First-principles data

Calculations on chalcopyrite CuAlS2 in I-42d (+6.75% shear strain between [100] and [001]) with r2SCAN yield a direction-averaged hole mass mh (harmonic mean) of 0.898 m_e, a ΔE vs. the undeformed cell of 13.82 meV atom⁻¹ and a τ of 3.586 GPa. As measured, unstrained CuAlS2 (I-42d) has a hole mass of 1.1 m_e (single crystal, heavy holes, topmost valence band V1, from exciton translation mass 1.0-1.3, exciton reflectivity analysis).
With rVV10, we obtain for C₁₈H₁₀Cl₂O₂S₂ in No. 2 (at a pressure of 4.5 GPa) (remark: doubtful: the cell isn't fully relaxed) a direction-averaged hole mass mh (harmonic mean) of 2.624 m_e.